Computed values

| Crystal | Space group | Theory | Result |
|---|---|---|---|
| CuKLa2S4 | Cmcm, no. 63 | r2SCAN+rVV10 | d_NN(Cu–S) 2.33 angstrom; d_NN(La–S) 2.80 angstrom; d_NN(K–S) 3.24 angstrom |
| Suzuki-phase Cl8FeNa6 | - | r2SCAN+U | cell volume per atom 23.1 Å³/atom |
| Ca2Cs3F9Pb | P-3m1, no. 164 | r2SCAN meta-GGA | average Bader charge of Cs 0.91 e; average Bader charge of Ca 1.67 e; average Bader charge of Pb 1.58 e; average Bader charge of F -0.85 e |
| Au3Ba2Ga | Pmm2, no. 25 | r2SCAN meta-GGA | spectral extent of optical hyperbolicity 0.00 eV; average interband dielectric loss factor ε″ over the 800–2500 nm band 30 |
| ScTe3Y | P21/m, no. 11 | r2SCAN+rVV10 shifted to the HSE06 gap | calculated excess of the optical onset over the energy gap 0.55 eV; lowest photon energy with direct absorption coefficient α_dir ≥ 10 μm⁻¹ 1.83 eV; absorption coefficient at 589 nm from direct transitions 14 per μm; limiting efficiency of a 0.5-micrometre-thick solar cell based on the direct absorption spectrum 22.0 % |
| Al3Mn2Si | Fd-3m, no. 227 | r2SCAN meta-GGA | net magnetization 0.00 μB/atom |
| Ge3Mg2O8 | C2/m, no. 12 | r2SCAN meta-GGA | electron DOS mass m_de 0.35 mₑ; effective DOS N_c (T = 300 K) 5.2e+18 cm^-3; CB1–CB2 separation 3.01 eV; hole mass 4.5 mₑ; valence-band density-of-states effective mass 11 mₑ; N_V (300 K) 9.3e+20 cm^-3 |
| CaO6RhSr2 | P21/c, no. 14 | r2SCAN shifted to the HSE06 gap | long-wavelength refractive index 2.67; high-frequency dielectric constant ε_∞ 7.14; RI at 589 nm 2.95; optical birefringence (λ → ∞) 0.054; double refraction for 589 nm light 0.277; lowest photon energy with direct absorption coefficient α_dir ≥ 1 μm⁻¹ 1.55 eV |